{"compound": "TiWSi3C5", "space_group": "No. 156", "system": "boron replacing carbon (next to 1 Si and 3 Ti), 1 in 20", "method": "r2SCAN", "lattice constant a [Å]": 3.137, "lattice constant c [Å]": 13.49, "mean distance from the doped site to its 4 nearest neighbours [Å]": 2.018, "change in volume per atom [%]": 0.788}
{"compound": "(10-10)-oriented Al2GaP3 surface", "space_group": "No. 157", "system": "17.3 Å film", "method": "HSE06", "ionization potential [eV]": 6.03}
{"compound": "TiTaC2", "space_group": "I41/amd", "system": "N substituting for C, 1 in 16", "method": "SevenNet-0 (machine-learned potential)", "substitution energy [eV]": -1.38}
{"compound": "La2Pt4NiGa3", "space_group": "P-4m2", "method": "r2SCAN", "density of states within about 0.4 eV of the Fermi level [states/eV per atom]": 0.606}
{"compound": "VZr2S4Te2", "space_group": "No. 8", "system": "2D form, 2 layers", "method": "HSE06+D3(BJ)", "remark": "doubtful", "work function [eV]": 5.97}
{"compound": "(110)-oriented AuPtCa2 surface", "space_group": "No. 11", "system": "10.2 Å film", "method": "PBEsol", "work function [eV]": 4.00}
{"compound": "Hf4AuS8", "space_group": "F-43m", "system": "(001) surface, 5.2 Å film", "method": "PET-OMat-S (machine-learned potential)", "surface energy [J/m²]": 0.40}
{"compound": "Zr3HfS6Se2", "space_group": "No. 10", "system": "tellurium replacing selenium, 25% Te", "method": "r2SCAN+D3(BJ)", "lattice constant a [Å]": 6.411, "lattice constant b [Å]": 3.708, "lattice constant c [Å]": 12.09, "mean distance from the doped site to its 3 nearest neighbours [Å]": 2.868, "change in volume per atom [%]": 2.272}
{"compound": "Zn2Ru2CaB", "space_group": "No. 123", "system": "gold replacing ruthenium, 1 in 8", "method": "r2SCAN", "density of states within about 0.4 eV of the Fermi level [states/eV per atom]": 0.469}
{"compound": "Ga3Mo", "space_group": "No. 136", "system": "lithium replacing gallium (3-fold site), 1 in 24", "method": "HSE06", "substitution energy [eV]": 1.48}
{"compound": "Mo3WS6Te2", "space_group": "No. 156", "system": "iron replacing molybdenum (site 3 of 3), 8.33% Fe", "method": "LDA", "net spin moment of the cell [μB]": 2.027, "largest spin moment on one atom [μB]": 1.789}
{"compound": "Ru2B3", "space_group": "No. 194", "method": "MS2", "density of states within about 0.4 eV of the Fermi level [states/eV per atom]": 0.204}